DFT results

| Crystal | Space group | System | Functional | Remark | Result |
|---|---|---|---|---|---|
| alpha-quartz silica | - | (Li<sub>i</sub> + N<sub>O</sub>) complex, charge 0, atom: N with 2 Si at 1.63 Å and 1 Li at 1.93 Å, part of the defect | r2SCAN ΔSCF | such values missed their lab check | ΔE<sub>B</sub>(N 1s) relative to N_O (q = -1) 1.50 eV; initial-state term of ΔE<sub>B</sub>(N 1s) (reference: N on the O site, defect charge -1) 1.43 eV; core-hole screening contribution to the N 1s binding-energy shift with respect to substitutional N_O with charge -1 0.07 eV |
| bare Ru(0001) | - | N atom (in H3N2; bonded to 2 H and N, and to Ru of the surface) of the adsorbed product of the step N2H4 → NHNH2* + H* (N2H4 dissociates at a bond to H), coverage 0.99 per nm² | r2SCAN ΔSCF on r2SCAN+rVV10 geometries | not checked against measurements; the product may have lower forms | E<sub>B</sub>(N 1s) + Φ(adsorbate-free surface) − E<sub>B</sub>(N 1s, N bonded to 2 H and N in N<sub>2</sub>H<sub>4</sub> gas) -0.45 eV; initial-state component of the N 1s binding-energy shift with respect to N bonded to 2 H and another N in the free N<sub>2</sub>H<sub>4</sub> molecule (vacuum-referenced by adding the adsorbate-free surface's work function) 3.26 eV; core-hole screening contribution to the N 1s XPS shift from N coordinated to 2 H and N in N<sub>2</sub>H<sub>4</sub> vapor with the pre-adsorption surface work function added -3.71 eV |
| clean a-InGaZnO<sub>4</sub> slab | - | N atom (bonded to 2 C and Sn) of intact adsorbed Sn(NMe2)4, coverage 0.86 × 10¹⁴ cm⁻² | HSE06 ΔSCF on r2SCAN+rVV10 geometries | not checked against measurements; one small patch, and a learned potential made the glass | XPS chemical shift of N 1s relative to nitrogen bonded to 2 C and Sn in gaseous tetrakis(dimethylamino)tin 0.29 eV |
| a-HfO<sub>2</sub> with F coverage of 6.7 nm⁻² | - | N atom (bonded to 2 C, and to Hf of the surface) of intact adsorbed pyridine, coverage 0.84 × 10¹⁴ cm⁻² | PBEsol ΔSCF on r2SCAN+rVV10 geometries | not checked against measurements; one small patch, and a learned potential made the glass; the surface is metastable, as it has a lower form | core-level N 1s binding-energy shift (relative to N bonded to 2 C in gaseous pyridine) 0.77 eV |
| wurtzite aluminum nitride | P6<sub>3</sub>mc | Vac<sub>N</sub>, charge -1, atom: N with 4 Al at 1.84 to 1.90 Å, 3.3 Å from the defect | HSE06 ΔSCF on r2SCAN geometries | such values missed their lab check; the ground state's spin is unsure | ΔBE(N 1s) vs. defect-free bulk -1.02 eV |
| clean TiN(100) | - | N atom (bonded to 2 C, and to Ti of the surface) of intact adsorbed pyridine, coverage 0.86 × 10¹⁴ cm⁻² | PBEsol ΔSCF on r2SCAN+rVV10 geometries | not checked against measurements | core-level N 1s binding-energy shift (relative to N bonded to 2 C in gaseous pyridine, after adding the adsorbate-free surface's work function) -3.83 eV |
| amorphous Si<sub>3</sub>N<sub>4</sub> with areal densities of 4.3 × 10¹⁴ NH<sub>2</sub>/cm² and 4.3 × 10¹⁴ NH/cm² | - | N atom (bonded to 2 C and Ti, and to Si of the surface) of intact adsorbed Ti(NMe2)4, coverage 0.86 × 10¹⁴ cm⁻² | HSE06 ΔSCF on r2SCAN+rVV10 geometries | not checked against measurements; one small patch, and a learned potential made the glass; the surface is metastable, as it has a lower form; partly dissociated, with a bond stretched by over 18%; a bond of the surface opens | N 1s binding energy minus that of N bonded to 2 C and Ti in gas-phase Ti(NMe2)4 0.63 eV |
| wurtzite GaN | P63mc | O on N's site next to a vacancy of Ga, charge -2, atom: N with 3 Ga at 1.85 Å, 2.1 Å from the defect | HSE06 ΔSCF on r2SCAN geometries | such values missed their lab check | ΔBE(N 1s) vs. defect-free bulk -2.26 eV |